We ran DFT-HSE06 on orthorhombic MgSi2B12 (100) (space group Pnma, no. 62) (terminated by Mg over 2 Si, from the bulk band edges) and found that its ionisation energy is 5.61 eV. When an Al vacancy defect in monoclinic ordered In0.125Al0.875N (space group Cm, no. 8) (site 2a at 0.09 0 0.67, in equilibrium with the phases into which the crystal would decompose) is calculated with r²SCAN with HSE06 band edges, the formation energy (E_F = E_g/2) is 5.66 eV. When hexagonal LaPdSn (10-10) (space group P-62m, no. 189) (terminated by half a layer of LaPdSn over Sn) is calculated with DFT-r2SCAN, the tensile surface stress τ averaged over in-plane directions is 1.0 N/m. We ran DFT-r2SCAN on MoSi2-type Ti2Pd (space group I4/mmm, no. 139) and found that its enthalpy of formation is -0.45 eV/atom. We ran DFT-HSE06 on monoclinic Na3VF6 (10-1) (space group P2_1/c, no. 14) (terminated by F over F, from the bulk band edges) and found that its electron affinity (EA) is 3.08 eV. When a disordered solid solution of Ni0.75Cr0.25Si (space group P2_13, no. 198) is calculated with DFT-r2SCAN, the mean abs. μ_spin in Cr spheres is 0.65 μB. When Zr-site vanadium in wadeite (K2ZrSi3O9) is calculated with DD-RSH-CAM, the trap level E_t − E_v (+1/0) is 2.08 eV, the trap depth E_c − E_t (+1/0) is 7.05 eV, the trap level E_t − E_v (0/-1) is 4.15 eV, the trap depth E_c − E_t (0/-1) is 4.98 eV, the trap level E_t − E_v (-1/-2) is 7.66 eV and the trap depth E_c − E_t (-1/-2) is 1.46 eV. When monoclinic VTeO4 (space group P2_1/c, no. 14) is calculated with r²SCAN+U+rVV10, the monolayer E_vac − E_VBM is 6.43 eV, the χ (monolayer) is 4.17 eV, the net magnetic moment of the monolayer is 1 μB per formula unit, the layer height h from lowest to highest nucleus is 5.96 Å, the center-to-center distance between adjacent layers in the bulk is 4.27 Å and the min. interlayer contact length is 2.65 Å. When a defect pair of B-site Be and N-site C in h-BN is calculated with PBE0, the trap level E_t − E_v (+1/0) is 0.61 eV, the trap level E_t − E_v (0/-1) is 2.24 eV and the trap level E_t − E_v (-1/-2) is 3.87 eV. We ran DFT-r2SCAN on hexagonal InNbS2 (0001) (space group P-6m2, no. 187) (terminated by half a layer of In over S) and found that its tensile surface stress τ averaged over in-plane directions is -1.2 N/m. When double perovskite Ba2CaMoO6 (110) (terminated by 2 O over Ba2CaMoO2, from the bulk band edges) is calculated with DFT-HSE06, the ionisation energy is 6.31 eV. We ran DFT-r2SCAN on rhombohedral Cu6Ge (0001) (space group R-3m, no. 166) (terminated by half a layer of Ge over Cu) and found that its E_surf is 1.39 J/m2. We ran r²SCAN with HSE06 band edges on F on O's site in HfAs2O7 (space group P21/c) (site 4e at 0.46 0.07 0.36, in the growth that favours it most) and found that its defect formation energy ΔH_D,q (q = +1, E_F = E_V) is -1.97 eV, its defect formation energy ΔH_D,q (q = 0, E_F = E_V) is 1.82 eV and its defect formation energy ΔH_D,q (q = -1, E_F = E_V) is 4.47 eV. When trigonal PtAuIn2 (0001) (space group P-3m1, no. 164) (terminated by half a layer of Au over In) is calculated with DFT-r2SCAN, the tensile surface stress τ averaged over in-plane directions is 0.0 N/m. We ran DFT-HSE06 on tetragonal Ag3InAl2Se6 (105) (space group I-4, no. 82) (terminated by AlSe over Se, from the bulk band edges) and found that its electron affinity (EA) is 4.50 eV. We ran DFT-HSE06 on tetragonal CsPb2Cl5 (102) (space group I4/mcm, no. 140) (terminated by Pb over 2 Cl, from the bulk band edges) and found that its electron affinity (EA) is 2.20 eV. When rhombohedral B13C2 (0001) (space group R-3m, no. 166) (terminated by half a layer of B over 3 B) is calculated with DFT-r2SCAN, the E_surf is 2.54 J/m2. We ran r²SCAN with HSE06 band edges on a Si vacancy defect in orthorhombic Ca4MgSi2N6 (space group Fddd, no. 70) and found that its trap level E_t − E_v (-1/-2) is 2.11 eV, its trap depth E_c − E_t (-1/-2) is 1.54 eV, its trap level E_t − E_v (-2/-3) is 2.19 eV, its trap depth E_c − E_t (-2/-3) is 1.45 eV, its trap level E_t − E_v (-3/-4) is 2.35 eV and its trap depth E_c − E_t (-3/-4) is 1.29 eV. When O-site N in β-La2WO6 (space group P2_12_12_1, no. 19) (site 4a at 0.0 0.29 0.82) is calculated with r²SCAN with HSE06 band edges, the trap level E_t − E_v (+3/+2) is 1.63 eV and the trap depth E_c − E_t (+3/+2) is 3.12 eV. When Be migration by the interstitial mechanism in AlN (space group P63mc) (wurtzite, charge +2) is calculated with DFT-HSE06 (remark: The lowest form's or the saddle's largest moves, in the smaller cell and then in HSE06, add up to over 0.8 Å, so HSE06's value is less sure), the migration energy barrier E_m parallel to the (0 0 1) plane is 0.92 eV. When the (010) surface plane of orthorhombic W4O10(PO4) (space group P2_12_12_1, no. 19) (terminated by WO5 (out of W3O9) over W2O10P2) is calculated with DFT-r2SCAN, the work function is 7.33 eV. When a defect pair of Al-site C and Al-site Y in corundum (Al2O3) is calculated with DFT-HSE06 (remark: C_Al–Y_Al(-3) can rearrange into a lower defect; C_Al–Y_Al(-3) is lower with its parts further apart; C_Al–Y_Al(-3) has rearranged away from the named sites; C_Al–Y_Al(-4) has rearranged away from the named sites; the host may rearrange around C_Al–Y_Al(-4)), the trap level E_t − E_v (-3/-4) is 6.22 eV and the trap depth E_c − E_t (-3/-4) is 1.88 eV. We ran r²SCAN+rVV10 with HSE06 band edges on interstitial H in wurtzite InSb (space group P63mc) and found that its trap level E_t − E_v (+1/0) is 0.37 eV and its trap depth E_c − E_t (+1/0) is 0.00 eV. When orthorhombic DyCr6Ge6 (100) (space group Amm2, no. 38) (terminated by Ge over 3 Cr) is calculated with DFT-r2SCAN, the work function is 4.95 eV. We ran DFT-HSE06 on Li in an interstitial position in diamond-cubic Ge and found that its trap level E_t − E_v (+1/0) is 0.77 eV and its trap depth E_c − E_t (+1/0) is 0.00 eV. Experimentally, Ge (Fd-3m) has a defect level below the conduction band of 0.0093 eV (for Li, donor, interstitial, dilute limit). We ran DFT-r2SCAN on trigonal BaRu2O6 (0001) (space group P-31m, no. 162) (terminated by half a layer of Ba over 3 O, from the bulk band edges) and found that its electron affinity (EA) is 2.18 eV. We ran DFT-r2SCAN on monoclinic PbZr3O7 (101) (space group P2_1/m, no. 11) (terminated by O over PbZr) and found that its unoccupied surface-state position below the conduction band edge is 0.37 eV and its tensile surface stress τ averaged over in-plane directions is 2.0 N/m. When orthorhombic SrSnO3 (010) (space group Pnma, no. 62) (terminated by SrO over O, from the bulk band edges) is calculated with DFT-HSE06, the electron affinity (EA) is 1.63 eV. We ran DFT-r2SCAN on tetragonal MoBe12 (101) (space group I4/mmm, no. 139) (terminated by Be over 4 Be) and found that its work function is 4.78 eV. When the (010) surface of W3Mo (space group P2/m) (ending in WMo over 2 W) is calculated with DFT-r2SCAN, the work function is 4.69 eV. We ran r²SCAN with HSE06 band edges on Hf-site Al in orthorhombic HfSnO4 (space group Cmmm, no. 65) (remark: further charges may be stable) and found that its zero-phonon line for electron capture in charge state 0 is 3.05 eV, its d_FC (electron capture, initial charge state 0) is 1.16 eV, its average phonon energy ⟨ħω⟩ for electron trapping at a defect of charge 0 is 57 meV, its lower-bound estimate of the Huang–Rhys parameter S for electron trapping in charge state 0 is 20.2, its classical activation energy for non-radiative electron capture by a centre of charge 0 is 0.77 eV and its emission peak energy for radiative electron capture in charge state 0 is 1.89 eV. When half-Heusler TbNiSb (100) (terminated by half a layer of Ni over TbSb, from the bulk band edges) is calculated with DFT-HSE06 (remark: 4f levels left out), the electron affinity (EA) is 3.30 eV.